Calculated properties

K2MgAs2O7 in P-421m; DFT (r2SCAN); calculated bandgap: 4.41 eV
TiNb5B6S6 in P31m, compare: mixture; DFT (LDA); DFT-LDA atomic volume: 13.18 Å3/atom; LDA-calculated formation enthalpy ΔH_f at 0 K: -1.067 eV atom⁻¹